First-principles data

compound  space group  system  functional  ∫(ρ↑ − ρ↓) dV over the atom's Voronoi cell [electrons]
diamond cubic Si  Fd-3m  Al on Si's site next to a vacancy of Si, charge -2, spin 1/2, about C2h symmetry, nucleus: Si with 4 Si at 2.36 to 2.39 Å, 4.02 Å from the atom with the most spin, mean of 4 alike  r²SCAN on HSE06 geometries  0.010